{"compound": "zinc-blende Si₀.₅Ge₀.₅", "system": "C(Si)-Hᵢ complex, an ordered alloy, charge 0, spin 1/2, about C3v symmetry, nucleus: C with 1 H at 1.11 Å and 3 Ge at 2.05 Å, part of the defect, 3.27 Å from the atom with the most spin", "method": "PBEsol on HSE06 geometries", "isotropic ¹³C hyperfine coupling a [MHz]": 104, "axial ¹³C hyperfine coupling b (A∥ = a + 2b) [MHz]": 3.80, "net spin on the atom (in its Voronoi cell) [electrons]": 0.047}
{"compound": "4H-SiC", "space_group": "P63mc", "system": "As on Si's site next to interstitial C, 4H polytype, charge 0, spin 1/2, on the hexagonal site of Si, about Cs symmetry, nucleus: C with 4 Si at 1.85 to 1.91 Å, 2.64 Å from the atom with the most spin, mean of 2 alike", "method": "r2SCAN on HSE06 geometries", "remark": "in a test radical the isotropic part was over 25% off the all-electron value", "isotropic ¹³C hyperfine coupling a [MHz]": 26.1, "axial ¹³C hyperfine coupling b (A∥ = a + 2b) [MHz]": 2.94}
{"compound": "cubic diamond (C)", "system": "Cᵢ-Hᵢ complex, charge 0, spin 1/2, about Cs symmetry, nucleus: C with 4 C at 1.50 to 1.56 Å, 2.21 Å from the atom with the most spin, mean of 2 alike", "method": "DD-PBE0 on HSE06 geometries", "isotropic ¹³C hyperfine coupling a [MHz]": 39.4, "axial ¹³C hyperfine coupling b (A∥ = a + 2b) [MHz]": 3.60, "net spin on the atom (in its Voronoi cell) [electrons]": 0.031}
{"compound": "wurtzite AlN", "space_group": "P6₃mc", "system": "C(Al) center, charge -2, spin 1/2, about Cs symmetry, nucleus: C with 2 N at 1.53 Å and 2 Al at 2.13 Å, part of the defect and with the most spin", "method": "r2SCAN on HSE06 geometries", "remark": "this charge is never the stable one; in a test radical the isotropic part was over 25% off the all-electron value", "isotropic ¹³C hyperfine coupling a [MHz]": 324, "axial ¹³C hyperfine coupling b (A∥ = a + 2b) [MHz]": 75.1}
{"compound": "sinoite (Si₂N₂O)", "system": "C(N)-C(N) complex, charge +1, spin 1/2, about C1 symmetry, nucleus: C with 3 Si at 1.82 to 1.87 Å, part of the defect and with the most spin", "method": "HSE", "remark": "this charge is never the stable one", "isotropic ¹³C hyperfine coupling a [MHz]": 48.1, "axial ¹³C hyperfine coupling b (A∥ = a + 2b) [MHz]": 59.9, "net spin on the atom (in its Voronoi cell) [electrons]": 0.642, "net s spin on the atom (in its PAW sphere) [electrons]": 0.017, "net p spin on the atom (in its PAW sphere) [electrons]": 0.297}
{"compound": "beta-Si₃N₄", "space_group": "P6₃/m", "system": "Cᵢ center, charge +1, spin 1/2, about C1 symmetry, nucleus: C with 2 N at 1.36 to 1.50 Å and 1 Si at 1.82 Å, part of the defect and with the most spin", "method": "PBEsol on HSE06 geometries", "isotropic ¹³C hyperfine coupling a [MHz]": 66.6, "axial ¹³C hyperfine coupling b (A∥ = a + 2b) [MHz]": 63.9, "net spin on the atom (in its Voronoi cell) [electrons]": 0.602}
{"compound": "Si-I", "system": "C(Si)-Vac(Si) complex, charge +1, spin 1/2, about C3v symmetry, nucleus: C with 3 Si at 1.91 Å, part of the defect and with the most spin", "method": "PBEsol on HSE06 geometries", "remark": "sensitive to the k-mesh", "isotropic ¹³C hyperfine coupling a [MHz]": 30.7, "axial ¹³C hyperfine coupling b (A∥ = a + 2b) [MHz]": 26.7, "net spin on the atom (in its Voronoi cell) [electrons]": 0.309}
{"compound": "corundum (Al₂O₃)", "system": "C(Al)-Oᵢ complex, charge +2, spin 1/2, about C1 symmetry, nucleus: C with 4 O at 1.37 to 1.41 Å, part of the defect, 2.83 Å from the atom with the most spin", "method": "r2SCAN on HSE06 geometries", "remark": "in a test radical the isotropic part was over 25% off the all-electron value", "isotropic ¹³C hyperfine coupling a [MHz]": -3.92, "axial ¹³C hyperfine coupling b (A∥ = a + 2b) [MHz]": 1.03}